Ta₃AlC₂(0001) on a Sb₂Te₃(0001) substrate; r²SCAN+rVV10; shortest interatomic distance across the interface: 2.72 angstrom; interfacial dipole energy: 0.76 eV
TiN(100)–ML WSSe (S side down) interface; r²SCAN+rVV10 with HSE06 band edges (remark: this method failed a lab check: a barrier's change between two contacts, against spectra); n-type barrier height: 0.133 eV; p-type barrier height: 1.797 eV
Ag(111) on a PbO(001) substrate; r²SCAN+rVV10 with HSE06 band edges; n-type barrier height: 0.69 eV; vs experiment: Ag on PbO: Schottky barrier for electrons = 0.95 eV (300 K, n-type)
ZnTe(110) with a Mg overlayer; r²SCAN with HSE06 band edges (remark: this method failed a lab check: a barrier's change between two contacts on one III–V crystal; this method failed a lab check: a barrier's change between two nitrides or other such compounds on Si or Ge); n-type barrier height: 0.79 eV; p-type barrier height: 1.17 eV
P42/mnm SnO2(110) on F-43m GaP(110); r²SCAN+rVV10 with HSE06 band edges; valence band offset E_v(SnO₂) − E_v(GaP): -2.51 eV; conduction band offset E_c(SnO₂) − E_c(GaP): -1.87 eV
BaCu₂Se₂(100) covered by Ga₂Te₅(101); r²SCAN+rVV10 with HSE06 band edges; valence band offset E_v(Ga₂Te₅) − E_v(BaCu₂Se₂): -0.37 eV; conduction band offset E_c(Ga₂Te₅) − E_c(BaCu₂Se₂): -0.57 eV
Cd on SiGe(110); r²SCAN; specific interface energy γ_i: 0.73 J/m2
junction between NaNbₓSb₁₋ₓO₃ (x = 0.25) and NaTaₓSb₁₋ₓO₃ (x = 0.5) grown on NaNb₀.₂₅Sb₀.₇₅O₃(001); a dielectric-dependent hybrid + SOC; valence band offset E_v(NaNb₀.₂₅Sb₀.₇₅O₃) − E_v(NaTa₀.₅Sb₀.₅O₃): -0.031 eV; calculated energy gap of NaNb₀.₂₅Sb₀.₇₅O₃: 4.667 eV; calculated energy gap of NaTa₀.₅Sb₀.₅O₃: 5.521 eV
junction between BaₓSr₁₋ₓHfO₃ (x = 0.5) and BaSnₓTi₁₋ₓO₃ (x = 0.25) grown on Ba₀.₅Sr₀.₅HfO₃(001); a dielectric-dependent hybrid + SOC (remark: this method failed a lab check: barrier for electrons); conduction band offset E_c(BaSn₀.₂₅Ti₀.₇₅O₃) − E_c(Ba₀.₅Sr₀.₅HfO₃): -2.007 eV
Si–amorphous Ti₀.₈Sc₀.₂O₁.₉ interface; dielectric-dependent PBE0 (remark: a learned potential made the glass; this method failed its lab check); calculated E_g of the dielectric: 4.771 eV
Cmcm ScGe(010) on P212121 BeO2H2(011); r²SCAN+rVV10 (remark: this method failed a lab check: work of separation); work of separation: 0.74 J/m2
Ta(110) on B-ended HfB2(0001) (aluminium diboride structure); r²SCAN+rVV10 (remark: this method failed its lab check); work of separation: 7.35 J/m2; work of adhesion (capped at twice the metal surface energy): 5.72 J/m2; wetting angle θ: 0 °
junction between Zn₀.₈₇₅Mg₀.₁₂₅S₀.₆₈₇₅Te₀.₃₁₂₅ and CdₓMg₁₋ₓS (x = 0.0625) grown on GaAs(001); HSE06 + SOC; conduction band offset E_c(Cd₀.₀₆₂₅Mg₀.₉₃₇₅S) − E_c(Zn₀.₈₇₅Mg₀.₁₂₅S₀.₆₈₇₅Te₀.₃₁₂₅): 0.402 eV; valence band offset E_v(Zn₀.₈₇₅Mg₀.₁₂₅S₀.₆₈₇₅Te₀.₃₁₂₅) − E_v(Cd₀.₀₆₂₅Mg₀.₉₃₇₅S): 1.787 eV; calculated energy gap of Zn₀.₈₇₅Mg₀.₁₂₅S₀.₆₈₇₅Te₀.₃₁₂₅: 2.099 eV; calculated energy gap of Cd₀.₀₆₂₅Mg₀.₉₃₇₅S: 4.288 eV
R-3m KLaTe2(10-11) on P42/mnm MnO2(100); r²SCAN+rVV10; work of separation: 1.43 J/m2; shortest interatomic distance across the interface: 2.14 angstrom; interfacial dipole energy: -3.09 eV
trigonal GeO₂(10-11) covered by GaAsO₄(01-12); r²SCAN+rVV10 with HSE06 band edges; valence band offset E_v(GaAsO₄) − E_v(GeO₂): 0.09 eV; conduction band offset E_c(GaAsO₄) − E_c(GeO₂): -0.03 eV
bilayer ZrTe2; r²SCAN+rVV10 (remark: this method failed a lab check: work of separation); work of separation: 0.328 J/m2
AlN(10-10) with a ScB₁₂ overlayer; r²SCAN; specific interface energy γ_i: 2.44 J/m2
GeSe(001) covered by Ag₂O₃(010); r²SCAN+rVV10 with HSE06 band edges; valence band offset E_v(Ag₂O₃) − E_v(GeSe): -1.32 eV; conduction band offset E_c(Ag₂O₃) − E_c(GeSe): -0.95 eV
junction between La₀.₅Bi₀.₅Al₀.₅Sc₀.₅O₃ and SrZrₓTi₁₋ₓO₃ (x = 0.5) grown on SrZr₀.₅Ti₀.₅O₃(001); a dielectric-dependent hybrid + SOC (remark: this method failed a lab check: barrier for electrons); conduction band offset E_c(SrZr₀.₅Ti₀.₅O₃) − E_c(La₀.₅Bi₀.₅Al₀.₅Sc₀.₅O₃): 0.004 eV
GaSe(0001) [P6₃/mmc] on a BaTe(100) substrate; r²SCAN+rVV10; work of separation: 0.25 J/m2; shortest interatomic distance across the interface: 3.65 angstrom; interfacial dipole energy: 0.13 eV
amorphous Ti0.6Tb0.4O1.8 on GaN; r²SCAN with hybrid band edges (remark: a learned potential made the glass; 4f levels left out); valence band discontinuity (hole barrier): 0.942 eV
Ge(111) with a Pt₂Sn₃ overlayer; r²SCAN with HSE06 band edges (remark: this method failed its lab check); n-type barrier height: 0.68 eV; p-type barrier height: -0.03 eV
Au(111)/SiC(110) [F-43m] stack; r²SCAN+rVV10 with HSE06 band edges (remark: this method failed a lab check: a barrier's change between two metals on one substrate); n-type barrier height: 0.59 eV; p-type barrier height: 1.63 eV; vs experiment: Au on SiC (4H): Schottky barrier for holes = 1.49 eV ((0001) face, p-type, C-V); Au on SiC (6H): Schottky barrier for electrons = 1.4 eV (n-type, I-V)
Zr3Au on Cd2SeTe(110); r²SCAN with HSE06 band edges (remark: this method failed its lab check); n-type barrier height: -0.37 eV; p-type barrier height: 1.47 eV